InGa3Al2P6 (R3), +1% uniaxial strain along [1-100]; GGA-PBEsol; conduction-band effective mass 0.14 m₀
monoclinic ordered Hf0.5Zr0.5O2 (Pc, monoclinic), -2% (100) biaxial strain; DFT-LDA; conduction-band effective mass 1.74 m₀
InGa2P3 (Cm), +1.5% uniaxial strain along [100]; DFT-LDA; conduction-band effective mass 0.10 m₀
Rb6BiAs (P4/mmm), at 1.5 GPa; r2SCAN+D4+SOC; conduction-band effective mass 0.13 m₀